{"compound": "Sn4GeTe5(100)", "space_group": "I4, No. 79", "system": "4.9 Å film", "method": "PBEsol", "surface energy [J/m2]": 0.35}
{"compound": "fluorite-type RaF2(110)", "system": "9.0 Å film", "method": "PET-MAD-S 1.6+D3(BJ) (machine-learned potential)", "surface energy [J/m2]": 0.55}
{"compound": "TaW2Mo(010)", "space_group": "Imm2, No. 44", "system": "11.2 Å film", "method": "optB86b-vdW", "remark": "doubtful: it includes the strain energy of another functional's geometry", "surface energy [J/m2]": 3.37}
{"compound": "Mg2Y3Au3In(010)", "space_group": "Amm2, No. 38", "system": "6.5 Å film", "method": "PET-OMat-S (machine-learned potential)", "surface energy [J/m2]": 1.13}
{"compound": "BaRhCu2(11-20)", "space_group": "R3m, No. 160", "system": "4.3 Å film", "method": "r2SCAN", "surface energy [J/m2]": 1.05}
{"compound": "Zr6CO2(10-10)", "space_group": "P-31m, No. 162", "system": "9.7 Å film", "method": "SevenNet-0 (machine-learned potential)", "surface energy [J/m2]": 0.88}
{"compound": "Zr3NbC2N2(11-20)", "space_group": "P-6m2, No. 187", "system": "7.9 Å film", "method": "r2SCAN+D3(BJ)", "surface energy [J/m2]": 3.40}
{"compound": "Zr3Ru2NiGa3(10-10)", "space_group": "P-62m, No. 189", "system": "6.1 Å film", "method": "HSE06", "remark": "doubtful: it includes the strain energy of another functional's geometry", "surface energy [J/m2]": 2.14}
{"compound": "Mg3BN3(110)", "space_group": "P4/mmm, No. 123", "system": "8.7 Å film", "method": "SCAN+rVV10", "remark": "doubtful: it includes the strain energy of another functional's geometry", "surface energy [J/m2]": 0.97}
{"compound": "Sr3As2", "space_group": "Immm", "system": "(010) surface, 11.9 Å film", "method": "LDA", "surface energy [J/m2]": 0.56}
{"compound": "Y8FeGa2", "space_group": "C2/m", "system": "(100) surface, 8.5 Å film", "method": "HSE06", "remark": "doubtful: it includes the strain energy of another functional's geometry", "surface energy [J/m2]": 1.15}
{"compound": "MnFe2Pt(100)", "space_group": "I4/mmm, No. 139", "system": "5.4 Å film", "method": "r2SCAN", "remark": "not the ground state; doubtful: it includes the strain energy of another functional's geometry", "surface energy [J/m2]": 2.03}
{"compound": "Mg6Pt5Ag(001)", "space_group": "P2/m, No. 10", "system": "6.8 Å film", "method": "HSE06", "remark": "doubtful: it includes the strain energy of another functional's geometry", "surface energy [J/m2]": 1.25}
{"compound": "Ga2SeTe2(010)", "space_group": "Cc, No. 9", "system": "14.0 Å film", "method": "PBEsol", "surface energy [J/m2]": 0.46}
{"compound": "Hf2FeCu(110)", "space_group": "Fm-3m, No. 225", "system": "4.5 Å film", "method": "r2SCAN+rVV10", "remark": "doubtful: it includes the strain energy of another functional's geometry", "surface energy [J/m2]": 2.14}
{"compound": "La2Al2Ge(100)", "space_group": "Cmcm, No. 63", "system": "8.2 Å film", "method": "r2SCAN", "remark": "doubtful: the cells may differ in a second way, such as a distortion that only some of them made, so their differences needn't come from the stated change", "surface energy [J/m2]": 1.04}
{"compound": "Ta2W5(0001)", "space_group": "R-3m, No. 166", "system": "12.9 Å film", "method": "PBEsol", "surface energy [J/m2]": 3.76}
{"compound": "Pt3Ni(110)", "space_group": "Pmmm, No. 47", "system": "6.6 Å film", "method": "PBEsol", "surface energy [J/m2]": 1.92}
{"compound": "Pd5Ni(10-10)", "space_group": "R32, No. 155", "system": "8.1 Å film", "method": "r2SCAN", "surface energy [J/m2]": 1.70}
{"compound": "LaAgF4", "space_group": "P4/mmm", "system": "(101) surface, 6.6 Å film", "method": "r2SCAN+D3(BJ)", "surface energy [J/m2]": 0.53}
{"compound": "HfWSi2C4(11-20)", "space_group": "P3m1, No. 156", "system": "6.4 Å film", "method": "PBEsol", "surface energy [J/m2]": 1.76}
{"compound": "Nb5AlSn2(101)", "space_group": "I4/mcm, No. 140", "system": "9.2 Å film", "method": "HSE06", "remark": "doubtful: it includes the strain energy of another functional's geometry", "surface energy [J/m2]": 1.96}
{"compound": "Y5Au4Al(110)", "space_group": "P4/mmm, No. 123", "system": "10.1 Å film", "method": "PBEsol", "surface energy [J/m2]": 1.13}
{"compound": "YSc2Ni3(110)", "space_group": "P4/mmm, No. 123", "system": "4.5 Å film", "method": "HSE12s", "remark": "doubtful: it includes the strain energy of another functional's geometry", "surface energy [J/m2]": 1.13}